Compound, Symmetry, System, Method, Remark, Result
beta-Si3N4, "P6_3/m, No. 176", "C(Si)-Hf(Si) pair, charge +1, spin 1/2, about C1 symmetry, nucleus: Si with 4 N at 1.70 to 1.77 Å, 3.28 Å from the atom with the most spin", hybrid DFT (HSE06), -, ∫(ρ↑ − ρ↓) dV over the atom's Voronoi cell 0.001 electrons; s-projected spin magnetization within the atom's PAW sphere -0.001 electrons; d-orbital spin population in the atom's PAW sphere 0.002 electrons
β-Ga2O3, -, "Be(Ga) defect, gallium site having 4 oxygen neighbours, mean distance 1.84 Å, excess of spin-up over spin-down worth 1 μB at charge 0 and 0 μB at charge -1", DD-r²SCAN, the host also self-traps holes; such values missed their lab check, "Eem^vert (h⁺ capture, initial q = -1) 0.47 eV; vertical hole photoionization energy of the defect in charge state 0 3.78 eV"
"hydroxylated α-cristobalite SiO2(101) (single silanols, 4.9 OH/nm²)", -, "gain peak (mostly the symmetric C-H stretch of CH3 bonded to N) in the infrared difference spectrum (after less before, reacting groups only, field normal to the surface, 20 cm-1 line width) of the step O-H* + Mo(NMe2)4 → O-Mo(NMe2)3* + HNMe2, A_cell = 1.6 nm²", r²SCAN+rVV10, such values missed their lab check in r2SCAN+rVV10; the product may have lower forms, band position (harmonic approximation) 2957 cm⁻¹
W self-diffusion along the Σ9 (221)[1-10] symmetric tilt grain boundary in bcc W, -, -, RPBE, the same calculation in r2SCAN missed its lab check; may depend on the cell's width, W self-interstitial formation energy 0.74 eV
non-crystalline Ga-Zn oxide of metal composition Ga:Zn = 5:1, -, "Ga atom (bonded to 5 O; 3.23 Å from the defect) at interstitial H (charge -1; as H on metal; nearest metals Ga at 1.6 Å, Ga at 1.7 Å, Ga at 2.8 Å, Ga at 3.0 Å and Ga at 3.1 Å)", HSE06 on r²SCAN geometries, such values missed their lab check; a learned potential made the glass; usually not the lowest form at this charge, ⁷¹Ga quadrupolar coupling constant C_Q 15.4 MHz
HF(aq) with H3O⁺(aq) cleaving the Si-Si bond of SiHF-Si on an edge of a ten-atom silicon cluster capped with H modelling a (100) surface, -, "microsolvated by 3 additional H2O, c(preassociated etchant) = 1 mol/L, associative path", ωB97M-V/C-PCM//B3LYP-D4, "this method missed its lab check; in ωB97M-V/SMD it lies below a neighboring minimum, so is no barrier from that side", ΔG at 25 °C from the separated reactants to the first transition state (Si–F bond formation with hydrogen transfer) 63.0 kJ mol⁻¹
a shorted capacitor of tetragonal (P4mm) PbZr0.5Ti0.5O3 (001) between O-ended IrO2(101) electrodes, -, "11 cation planes thick, ending in (Zr,Ti)O2, ordered alloy, rutile IrO2 strained to fit the film, abrupt single-domain model, at the interface that the polarization points away from", r²SCAN+rVV10, not checked against measurements; the electrode is strained by up to 5.9%; an electrode reconstructed; the film reconstructed here, areal density of Zr(film)–Ir(electrode) contacts 6.3 per nm²; shortest Zr(film)–Ir(electrode) distance 3.11 Å; ⟨d⟩ of Zr(film)–Ir(electrode) contacts 3.38 Å
non-crystalline In–Ga–Zn oxide with [In]:[Ga]:[Zn] = 3:1:1, -, "O atom (bonded to 2 In, 1 Ga and 1 Zn; to 2 In and 1 Ga without the defect; 2.43 Å from the defect) at an O vacancy with one H 2.9 Å away (charge -1; as H on metal; the missing O was bonded to 2 In, 1 Ga and 1 Zn; the metals nearest to the vacant site are In at 1.4 Å, Ga at 1.7 Å, In at 2.5 Å, Zn at 2.5 Å and In at 3.6 Å)", DFT (r2SCAN), "not checked against measurements; a learned potential made the glass; metals trap two of the electrons, and in HSE06 such forms are almost never as stable as charge +1; without the cell's charged background, about 0.2 eV higher per unit of positive charge; with the core hole its sign may differ", "O 1s binding energy shift without final-state effects, relative to the O average in the defect-free film 0.15 eV; initial-state contribution to the O 1s binding energy shift, referenced to the same atom with no defect present 0.19 eV"
bare Ir(111), -, "surface Ir atom (bonded to 9 Ir, and to C of the adsorbate; 0.1 Å above the adsorbate-free surface's top heavy atom) beside intact adsorbed RuCp2, coverage 0.98 per nm²", PBEsol ΔSCF on r²SCAN+rVV10 geometries, "its lab check passed, but had no case like this; partly dissociated, with a bond stretched by over 18%; at best metastable, as a reacted form is lower", "binding energy of the Ir 4f7/2 photoemission line (zero at the Fermi level, calibrated using one measured line) 60.51 eV; iridium 4f7/2 core-electron binding energy shift (ΔCEBE) from the same level in the substrate -0.30 eV"
product complex of the gas-phase protolysis TaH2Cp2I + HI → TaHCp2I2 + H2, -, spin multiplicity 1, ωB97X-D3(BJ), -, d(Ta–H) for the bond broken by the reaction 4.77 Å; bond order (Mayer) of the Ta–H bond broken on going from reactants to products 0.00; d(H–I) for the bond broken by the reaction 3.45 Å; bond order (Mayer) of the H–I bond broken on going from reactants to products 0.00; Ta–I separation for the bond created by the reaction 2.83 Å; Mayer bond order (MBO) of the Ta–I bond created during the reaction 0.91
clean (0001) surface of ruthenium, -, "band of the symmetric Ru-C stretch of CH3 bonded to three Ru (one mode per cell) at the reacting site after the step InMe3 → InMe2* + Me*, A_cell = 1.0 nm²", DFT (PBEsol), not checked against measurements; the product may have lower forms, surface-normal component of the infrared intensity per cell 0.0 km/mol
OH-terminated amorphous HfO2 (6.7 OH nm⁻²), -, "S atom (in a molecule with no bond to the surface; bonded to 3 O and C) of intact adsorbed MeSO3H, coverage 0.84 × 10¹⁴ cm⁻²", HSE06 ΔSCF on r²SCAN+rVV10 geometries, "its lab check passed, but had no case like this; one small patch, and a learned potential made the glass; at best metastable, as a reacted form is lower", "S 2p3/2 BE (vs. E_vac of the adsorbate-free surface, one-point calibration to experiment) 173.50 eV"